First-principles data

baddeleyite-type NbNO [P21/c] (+3% uniaxial strain along [001], other dimensions held) was studied in DFT-PBE, where its applied uniaxial stress (σ > 0 for tension) equals 11.55 GPa.
Within MACE-MPA-0 (machine-learned potential), Hf<sub>4</sub>CoIr<sub>3</sub>Sb<sub>4</sub> [P-43m] is found to have a volume per atom of 20.5 A^3/atom.
Within DFT-PBE, Tl<sub>2</sub>CdTiTe<sub>4</sub> [I-42m] (remark: doubtful) is found to have an effective mass of electrons of 0.42 m0.
lead dichloride [P4<sub>2</sub>/mnm] was studied in DFT-r2SCAN, where its effective mass of electrons equals 0.63 m0.
Within DFT (LDA), Hf<sub>2</sub>CuAl<sub>3</sub> [Cm] (-3% (001) biaxial strain) is found to have a density of states within about 0.2 eV of the Fermi energy of 0.405 states/eV per atom.
HfO2 [C2/m] (+1.6% biaxial strain in the (100) plane) was studied in DFT-r2SCAN (remark: doubtful), where its directionally averaged hole effective mass (harmonic mean) equals 4.378 m0 and its strain energy equals 6.328 meV/atom.
Within DFT-PBEsol, a sheet of In2TeSe (+3% biaxial strain in its plane) is found to have an average distance from each atom to its closest neighbor of 2.758 Å, a thickness d from the bottommost to the topmost atom of 5.306 Å, a d<sub>min</sub>(Te–first shell) of 2.833 Å and a longest Te–neighbour distance in the first coordination sphere of 2.833 Å.
Within DFT-PBEsol, a freestanding sheet of NbZrSnSe<sub>6</sub> is found to have a density of states within about 0.2 eV of the Fermi energy of 0.286 states/eV per atom and an average in-plane Young's modulus of the sheet of 49.31 N/m.
Within revPBE, TiPtSi [F-43m] (-2.4% biaxial strain in (001), no Poisson relaxation) is found to have a strain energy of 23.35 meV/atom and an avg. in-plane stress (+ = tension) of -9.522 GPa.
Within DFT (LDA), reidite (zirconium(IV) silicate) [I4<sub>1</sub>/a] (remark: doubtful) is found to have a directionally averaged hole effective mass (harmonic mean) of 1.496 m0.
Within PBE+U, Sr2Cr4O9F2 [C2/m] is found to have a magnetization M of 0.47 μ_B/atom.
Within DFT-PBEsol, cesium bismuth double molybdate [P-3m1] (with the lattice vectors of CsInMo<sub>2</sub>O<sub>8</sub>) is found to have an effective mass of electrons of 1.23 m0.
HfSc<sub>3</sub> [P-6m2] was studied in PET-OMAD-S (machine-learned potential), where its volume per atom equals 22.9 A^3/atom.
monoclinic Cd4 S1 Se1 Te2 [Pm] (under an applied pressure of 4 GPa) was studied in DFT (LDA) (remark: doubtful: the gap is so narrow that the bands may be crossed or inverted), where its theoretical minimum direct energy gap equals 0.057 eV.
Within MACE-MPA-0 (machine-learned potential), LISe [P3m1] is found to have a ΔH<sub>f</sub> of -0.82 eV per atom.
ZnGaPS [R3m] (-1.5% biaxial strain in (0001), no Poisson relaxation) was studied in LDA (VWN), where its theoretical minimum direct energy gap equals 1.726 eV.
pyrite-type germanium oxide (under 6 GPa pressure) was studied in CHGNet 0.3.0+D3(BJ) (machine-learned potential), where its minimum optical phonon frequency ω<sub>min</sub> at the Γ point (imaginary modes negative) equals 140.7 cm⁻¹.
kyawthuite (bismuth antimonate) (+2% (001) biaxial strain) was studied in HSE06@PBE (remark: doubtful: the k-points may have missed a band edge, or a crossing of bands), where its theoretical energy band gap equals 4.06 eV.
VNCl [Cmmm] (at 2 GPa) was studied in DFT (LDA), where its magnetization M equals 0.14 μ_B/atom.
Mg<sub>10</sub>ZnPb [P-62m] (+1.5% (0001) biaxial strain) was studied in DFT-PBEsol, where its lattice constant a equals 5.578 Å, its cell parameter along the c axis equals 10.01 Å, its ρ equals 3.175 g cm⁻³, its average distance from each atom to its closest neighbor equals 3.064 Å, its d<sub>min</sub>(Zn–first shell) equals 3.009 Å and its longest Zn–neighbour distance in the first coordination sphere equals 3.220 Å.
aluminum orthotantalate [Pbcn] (-3% (100) biaxial strain) was studied in HSE06@PBE, where its theoretical minimum direct energy gap equals 5.465 eV.
Na<sub>5</sub>AgF<sub>6</sub> [P2/m] (under uniaxial strain of +2.4% in the [100] direction) was studied in DFT-PBE, where its effective mass of electrons equals 0.69 m0.
Within SevenNet-0 (machine-learned potential), copper monofluoride [P6<sub>3</sub>mc] (remark: doubtful: it relaxed to a cell whose proportions differ from the given one's by over 8%) is found to have a volume per atom of 12.5 A^3/atom.
Pt [Fm-3m] was studied in DFT-PBEsol, where its density of states within about 0.2 eV of the Fermi energy equals 1.798 states/eV per atom, its Fermi velocity averaged over the Fermi surface equals 4.247 10⁵ m/s, its shear modulus (VRH average) equals 65.59 GPa, its Young's modulus E in the Hill approximation equals 182.7 GPa, its elastic stiffness c11 equals 351.1 GPa and its elastic stiffness c12 equals 251.4 GPa. Measurements on it find a shear modulus of 64 GPa (approximate, depends on sample preparation), a Young's modulus of 168 GPa (isotropic), a C11 of 346.7 GPa (single crystal, 300 K) and a C12 of 251 GPa (fcc).